Calculated properties

We ran r²SCAN on Ir₂MnSn (space group I4/mmm, no. 139) and found that its density is 15.01 g/cm³, its energy above competing phases is 34 meV/atom, its cohesive energy is 5.51 eV/atom and its states at Fermi level is 0.26 per eV per atom.

We ran r²SCAN on Cs₄SiBr₃ (space group I4̄3m, no. 217) and found that its density is 3.52 g/cm³, its energy above competing phases is 36 meV/atom and its cohesive energy is 2.95 eV/atom.

We ran r²SCAN+rVV10 on La₂PtP₂O₂ (space group P4̄2₁m, no. 113) (NM calculation) and found that its density is 7.02 g/cm³ and its cohesive energy is 6.38 eV/atom.

We ran r²SCAN+rVV10 on BeGeW₂Te₆ (space group P1̄, no. 2) and found that its density is 7.40 g/cm³, its energy above competing phases is 38 meV/atom, its cohesive energy is 4.11 eV/atom and its states at Fermi level is 0.08 per eV per atom.

We ran r²SCAN on GaAlBN₃ (space group Pmm2, no. 25) and found that its density is 3.52 g/cm³, its energy above competing phases is 249 meV/atom and its cohesive energy is 5.47 eV/atom.

When Mo2S5 (space group P1) is calculated with r²SCAN+rVV10, the density is 4.25 g/cm³, the energy above competing phases is 10 meV/atom and the cohesive energy is 4.75 eV/atom.

We ran r²SCAN+rVV10 on RuTeS (space group P3̄m1, no. 164) and found that its density is 6.74 g/cm³, its energy above competing phases is 330 meV/atom, its cohesive energy is 4.34 eV/atom and its states at Fermi level is 0.37 per eV per atom.

We ran r²SCAN on Zr₃Cu₅ (space group Fmm2, no. 42) and found that its density is 7.70 g/cm³, its energy above competing phases is 75 meV/atom, its cohesive energy is 4.67 eV/atom and its states at Fermi level is 0.65 per eV per atom.